Simulation summary

DFT (r2SCAN) gives ScLa<sub>5</sub> (Cmmm) a modulus of rigidity of 17.9 GPa, a tensile modulus of 42.8 GPa, a Poisson ratio of 0.20, a crystal density of 5.75 g/cc, a bulk modulus (K) of 23.6 GPa and a universal anisotropy index A^U of 0.63.
r²SCAN+rVV10 gives K2LiGaBi2 (Ibam) a modulus of rigidity of 12.4 GPa, a tensile modulus of 31.2 GPa, a Poisson ratio of 0.26, a crystal density of 5.07 g/cc, a bulk modulus (K) of 21.2 GPa and a universal anisotropy index A^U of 0.42.
DFT (r2SCAN) gives SnPd<sub>2</sub>Mg (P4/mmm) a modulus of rigidity of 39.5 GPa, a tensile modulus of 107 GPa, a Poisson ratio of 0.36, a crystal density of 8.80 g/cc, a bulk modulus (K) of 124 GPa and a universal anisotropy index A^U of 1.4.
DFT (r2SCAN) predicts that Pd<sub>3</sub>GdAs<sub>2</sub> (C2/m) has a modulus of rigidity of 38.5 GPa, a tensile modulus of 105 GPa, a Poisson ratio of 0.37, a crystal density of 9.69 g/cc, a bulk modulus (K) of 130 GPa and a universal anisotropy index A^U of 0.45.
DFT (r2SCAN) predicts that MgCa<sub>2</sub>SbN (P4/mmm) has a modulus of rigidity of 56.8 GPa, a tensile modulus of 133 GPa, a Poisson ratio of 0.17, a crystal density of 3.86 g/cc, a bulk modulus (K) of 67.9 GPa and a universal anisotropy index A^U of 0.22.
r²SCAN+rVV10 predicts that C2H2N8O3Pb (C2/c) has a modulus of rigidity of 21.9 GPa, a tensile modulus of 57.2 GPa, a Poisson ratio of 0.31, a crystal density of 3.91 g/cc, a bulk modulus (K) of 44.7 GPa and a universal anisotropy index A^U of 2.6.
DFT (r2SCAN) gives Ta<sub>4</sub>BSe<sub>5</sub> (C2/m) a modulus of rigidity of 55.1 GPa, a tensile modulus of 133 GPa, a Poisson ratio of 0.21, a crystal density of 9.58 g/cc, a bulk modulus (K) of 73.1 GPa and a universal anisotropy index A^U of 0.50.
DFT (r2SCAN) gives pentabismuth heptaoxide nitrate (P2<sub>1</sub>/c) a modulus of rigidity of 20.9 GPa, a tensile modulus of 52.3 GPa, a Poisson ratio of 0.25, a crystal density of 7.60 g/cc, a bulk modulus (K) of 34.8 GPa and a universal anisotropy index A^U of 0.31.
r²SCAN+rVV10 gives RbSb<sub>2</sub> (C2/m) a modulus of rigidity of 9.4 GPa, a tensile modulus of 24.0 GPa, a Poisson ratio of 0.28, a crystal density of 4.55 g/cc, a bulk modulus (K) of 18.1 GPa and a universal anisotropy index A^U of 1.0.
DFT (r2SCAN) gives CsGaSiO4 (P63) a modulus of rigidity of 38.0 GPa, a tensile modulus of 96.7 GPa, a Poisson ratio of 0.27, a crystal density of 4.23 g/cc, a bulk modulus (K) of 69.4 GPa and a universal anisotropy index A^U of 0.45.
DFT (r2SCAN) predicts that GaRhRuSc (Pmmm) has a modulus of rigidity of 79.2 GPa, a tensile modulus of 208 GPa, a Poisson ratio of 0.31, a crystal density of 8.98 g/cc, a bulk modulus (K) of 182 GPa and a universal anisotropy index A^U of 0.19.
DFT (r2SCAN) gives Fe2MnGe (P4/mmm) a modulus of rigidity of 78.8 GPa, a tensile modulus of 204 GPa, a Poisson ratio of 0.30, a crystal density of 8.09 g/cc, a bulk modulus (K) of 166 GPa and a universal anisotropy index A^U of 1.3.
DFT (r2SCAN) gives Sr3Zn4Al2 (C2/m) a modulus of rigidity of 21.1 GPa, a tensile modulus of 53.5 GPa, a Poisson ratio of 0.27, a crystal density of 4.27 g/cc, a bulk modulus (K) of 37.7 GPa and a universal anisotropy index A^U of 0.75.
DFT (r2SCAN) gives ScMgSn2 (P4/mmm) a modulus of rigidity of 15.2 GPa, a tensile modulus of 42.4 GPa, a Poisson ratio of 0.39, a crystal density of 5.61 g/cc, a bulk modulus (K) of 64.2 GPa and a universal anisotropy index A^U of 3.7.
DFT (r2SCAN) gives Heusler ScPd2In (Fm-3m) a modulus of rigidity of 44.0 GPa, a tensile modulus of 119 GPa, a Poisson ratio of 0.35, a crystal density of 8.88 g/cc, a bulk modulus (K) of 133 GPa and a universal anisotropy index A^U of 1.3.
DFT (r2SCAN) predicts that double perovskite strontium yttrium ruthenate has a modulus of rigidity of 72.1 GPa, a tensile modulus of 186 GPa, a Poisson ratio of 0.29, a crystal density of 5.60 g/cc, a bulk modulus (K) of 150 GPa and a universal anisotropy index A^U of 0.30.